Computed values

We ran ωB97M(2) with measured sublimation enthalpies on the reaction Rh(CH2CHCHCH2)Cp(g) + 19/2 O2(g) → Rh(s) + 9 CO2(g) + 9/2 H2(g) + H2O(g) (remark: the same calculation in ωB97M-V missed its lab check) and found that its reaction enthalpy at 298 K is -40.87 eV.
When the reaction Ru(acac)3(g) + 8 O3(g) → Ru(s) + 15 CO2(g) + 21/2 H2(g) (acac: acetylacetonate) is calculated with ωB97M(2) with measured sublimation enthalpies (remark: the same calculation in ωB97M-V missed its lab check), the reaction enthalpy at 298 K is -63.86 eV.
We ran CCSD(T) with measured sublimation enthalpies on the reaction Mo(CH2CHCH2)Cp(CO)2(g) + 3 CH3OH(g) → Mo(s) + 8/3 CH3CHCH2(g) + 3 HCHO(g) + 2 CO(g) and found that its reaction enthalpy at 298 K is 2.49 eV.
When the reaction IrCl(CO)3(g) + 1/4 Si2H6(g) → Ir(s) + 1/2 SiCl2(g) + 3 CO(g) + 3/4 H2(g) is calculated with ωB97M(2) with measured sublimation enthalpies (remark: the same calculation in ωB97M-V missed its lab check), the reaction enthalpy at 298 K is 1.73 eV.